Calculated properties

crystal, space group, case, theory, remark, log10 of the bromine solubility (atoms per host atom) at 100 °C, log10 of the bromine solubility (atoms per host atom) at 400 °C, log10 of the bromine solubility (atoms per host atom) at 800 °C
tungsten, Pm-3n, "Br interstitial (Br_i), p(HBr) = p(H2) = 1 bar, assuming no compound formation", RPBE on rescaled r²SCAN geometries, not checked against measurements, -135.3, -77.6, -50.8
tungsten mononitride, Pm-3m, "Br interstitial (Br_i), Br_N plus the kicked-out N atom, p_HBr = p_H2 = 1 bar, competing compounds not considered", RPBE on rescaled r²SCAN geometries, "not checked against measurements; the lowest interstitial has a host atom off its site, which may take a high barrier to reach; in the undisturbed crystal it would dissolve less, bind to vacancies much more strongly and perhaps move faster; the small cell strains the interstitial, raising its energy", -86.6, -50.0, -33.0